DFT results

Q: What does HSE06 hybrid DFT give for a B-vacancy complex (BC–VC) in diamond (carbon) (charge 0, spin 1/2, about Cs symmetry, nucleus: B with 3 C at 1.55 Å, part of the defect, 2.69 Å from the atom with the most spin) (remark: may be spin-contaminated; in a test radical the isotropic part was over 25% off the all-electron value)?
A: The principal ¹¹B hyperfine value (smallest in size) is -2.44 MHz, the principal ¹¹B hyperfine value (middle in size) is -3.59 MHz, the principal ¹¹B hyperfine value (largest in size) is -5.38 MHz and the core-polarization part of the isotropic ¹¹B hyperfine coupling is 1.40 MHz.

Q: What does RPBE//r2SCAN+rVV10 give for the reaction Zn(NMe3)* + 2 F* → Zn vacancy + ZnF2(NMe3)(g) at a top Zn atom (originally bonded to 4 F and 1 O) on fluorinated hexagonal wurtzite (P6_3mc) ZnO(10-10) with 11.9 F/nm² (surface unit cell of 1.34 nm²) (remark: not checked against measurements; a state may be metastable; the surface is metastable, as it has a lower form)?
A: The desorption energy of the etch product is 0.91 eV.

Task: estimate the HSE06 hybrid DFT result for an O atom (bonded to 2 Al at 1.74 to 1.75 Å with an angle of 107°; 3.7 Å from the defect's centre; 5.4 Å into the amorphous Al2O3 from the interface) at interstitial H (charge -1; 5.4 Å into the amorphous Al2O3 from the interface) in a stack of amorphous Al2O3 on amorphous SiO2 (remark: one small model of the interface; includes a wider rearrangement of the stack; atoms move off their sites).
Answer: intrinsic-atomic-orbital (IAO) charge of O (ground state) -0.92 e

Task: estimate the HSE06 on r2SCAN geometries result for a Zn atom (bonded to 3 O at 1.89 to 1.95 Å) in amorphous In-Ga-Zn oxide (In:Ga:Zn = 1:1:2) (defect-free, quenched sample 4) (remark: such values missed their lab check; a learned potential made the glass).
Answer: quadrupole coupling C_Q of ⁶⁷Zn 50.8 MHz

Q: What does r2SCAN meta-GGA give for C at the Ir Σ11 (113) symmetric tilt GB with [1-10] tilt axis (fcc) (1 solute atom per 0.86 nm²) (remark: not checked against measurements)?
A: The free-surface segregation energy from an interstitial site in bulk Ir (negative if bound) (solute at its most stable site on either fracture surface) is -2.33 eV.

Q: What does r2SCAN+rVV10 give for the reaction [C6H5N]H* + AlEt3 → [C6H5N]AlEt2* + C2H6 (AlEt3 = triethylaluminium) at a full inhibitor layer of aniline (bound by aniline → C6H6N* + ½ H2; 2.6 per nm²) on bare Mo(110) (1.54 nm² cell) (remark: not checked against measurements)?
A: The transition-state energy (relative to the separated reactants) is 0.03 eV, the activation barrier (from the adsorbed state) is 1.16 eV, the reaction energy (from the separated reactants to the adsorbed products) is -1.47 eV and the reaction energy (from the separated reactants to the separated products) is -1.20 eV.

Task: estimate the binary-encounter-Bethe (BEB) theory on Hartree-Fock orbitals with an ωB97M-V threshold result for gaseous Al(OH)2 (name: dihydroxoaluminium) (remark: not checked against measurements).
Answer: electron-impact ionization rate coefficient (Maxwellian electrons, kT = 2 eV) 3.1e-16 m³/s, electron-impact ionization rate coefficient (Maxwellian electrons, kT = 3 eV) 1.8e-15 m³/s, electron-impact ionization rate coefficient (Maxwellian electrons, kT = 5 eV) 9.6e-15 m³/s and electron-impact ionization rate coefficient (Maxwellian electrons, kT = 10 eV) 4.5e-14 m³/s

Q: What does rev-vdW-DF2//r2SCAN+rVV10 give for the etch step (*Si)2(*SiH)SiF + HCl(g) → (*Si)(*SiH)SiClF + *SiH (HCl breaking the Si-Si back bond) on mono-H-terminated Si(100)-(2×1) (one H bonded to each dimer atom) (surface unit cell of 1.18 nm²) (remark: r2SCAN+rVV10 missed its lab check on barriers)?
A: The activation barrier (from the adsorbed state) is 1.25 eV, the transition-state energy (relative to the separated reactants) is 1.00 eV, the reverse barrier is 1.39 eV and the overall barrier (largest rise from any state to a later one) is 1.25 eV.

Q: What does HSE06-D3(BJ)//r2SCAN+rVV10 give for the reaction O-H* + Hf(NMe2)4 → O-Hf(NMe2)3* + HNMe2 (Hf(NMe2)4 = tetrakis(dimethylamido)hafnium) at a full inhibitor layer of CF3COOH (bound by CF3COOH + OH* → C2O2F3* + H2O; 3.4 per nm²), less one molecule per cell, on amorphous SiO2 with 4.1 OH per 100 Å² of surface (1.45 nm² surface unit cell) (remark: not checked against measurements; one patch of a glass that a learned potential made; the slab has a lower form)?
A: The reaction energy (from the separated reactants to the adsorbed products) is -1.42 eV and the reaction energy (from the separated reactants to the separated products) is -1.14 eV.

Task: estimate the r2SCAN+rVV10 result for a rearranged fluorinated (110)-oriented rutile TiO2 surface with terminal and bridging F species, after adsorption of 5.2 × 10¹⁴ HF molecules/cm² (surface unit cell of 1.15 nm²) (remark: a rebuilt layer, which a real surface needn't reach; sensitive to the slab's thickness).
Answer: mean Bader charge before the modification (surface O bonded to 1 H of the added atoms) -1.17 e, mean Bader charge after the modification (surface O bonded to 1 H of the added atoms) -1.24 e, mean length of the intact back bonds to Ti before the modification (surface O bonded to 1 H of the added atoms) 2.030 Å and mean length of the intact back bonds to Ti after the modification (surface O bonded to 1 H of the added atoms) 1.988 Å

Q: What does r2SCAN+rVV10//rev-vdW-DF2 give for the reaction Ru(C2H5)Cp(CO)2(g) + 2 CH3CH2OH(g) → Ru(s) + 2 CH3CHO(g) + 7/2 C2H4(g) + 2 CO(g) (remark: this method missed its lab check, putting depositions too far uphill)?
A: The electronic reaction energy is 4.81 eV, the reaction free energy with each gas at 1 bar (200 °C) is 0.92 eV, the reaction free energy with each gas at 1 bar (300 °C) is 0.21 eV and the reaction free energy with each gas at 1 bar (400 °C) is -0.50 eV.

Task: estimate the r2SCAN with a full core hole result for an O atom (neighbours Ga at 1.94 Å (which has 6 O), In at 2.06 Å (6 O), In at 2.12 Å (6 O)) in amorphous InGaO_x (In/Ga = 3/1) (defect-free, melt-quenched sample 4, broadened by 1 eV, energy scale aligned to the experimental peak of ZnO) (remark: such values missed their lab check; a learned potential made the glass).
Answer: peak energy of the O K-edge absorption (5th of 5 peaks) 543.6 eV

Q: What does PBE0-D3(BJ)/SMD//B3LYP-D4 give for the aqueous cleavage of the Si-Si bond of SiF-Si across the dimer of a nine-atom cage cut from Si(100) and capped with H (a cluster model of silicon) by F⁻ (3 further explicit waters, etchant at 1 mol/L, associative path) (remark: this method missed its lab check; the change with temperature is unreliable)?
A: The log10 of the Eyring rate per bond in s⁻¹ (80 °C, 1 mol/L of etchant) is 3.4.

Task: estimate the PBEsol on r2SCAN+rVV10 geometries result for TiO2:Hf (rutile, 1 Hf_Ti in 8 f.u.) ((110) epi film, biaxial strain +2%, SG C2/m, ideal rutile axes a ≤ b) (remark: not checked against measurements; for one orientation of the dopants; its symmetry isn't settled).
Answer: mean Born effective charge of O along a -2.86 e, mean Born effective charge of O along b -2.86 e and mean Born effective charge of O along c -3.55 e

Task: estimate the DFT-LDA result for lead-doped ZrO2, antipolar orthorhombic phase (Pbca), 3.12% of cation sites doped, 1.56% of oxygen sites vacant as compensation (zero stress, one Zr31PbO63 special quasirandom structure (SQS)) (remark: not checked against measurements).
Answer: shortest edge of the pseudocubic cell 4.980 Å, middle edge of the pseudocubic cell 5.051 Å and longest edge of the pseudocubic cell 5.225 Å

Task: estimate the r2SCAN meta-GGA result for an O atom (bonded to 1 In, 1 Ga and 1 Zn; 1.50 Å from the defect) at an O vacancy holding two H (charge +2; as one H on metal and a hydroxyl; the missing O was bonded to 2 In and 2 Ga; nearest metals Ga at 1.8 Å, Ga at 2.2 Å, In at 2.4 Å, In at 2.5 Å and Zn at 3.5 Å) in amorphous In-Ga-Zn oxide (In:Ga:Zn = 4:2:3) (remark: such values missed their lab check; a learned potential made the glass).
Answer: quadrupole coupling C_Q of ¹⁷O 3.92 MHz and field-gradient asymmetry η 0.56